Computed values

According to r2SCAN, a Si dangling bond (backed by three C) with added SH near the interface of SiO2 on the polar faces of 4H-SiC (model 3) (0.7 Å from the SiO2/4H-SiC(0001) Si-face interface (interface 1), on the 4H-SiC side) (remark: one site in one model; the site was built around H, so may be tight; a lower structure may be missing; its depth differs with its charge; not checked against measurements) has an E_b (positive if bound) relative to an isolated SH radical at fixed charge 0 of 3.48 eV, a binding energy (positive if bound) relative to a free SH radical (Fermi level at the VBM of 4H-SiC) of 2.41 eV, a binding energy (positive if bound) relative to a free SH radical (Fermi level at mid-gap of 4H-SiC) of 3.48 eV and a binding energy (positive if bound) relative to a free SH radical (Fermi level at the CBM of 4H-SiC) of 3.32 eV.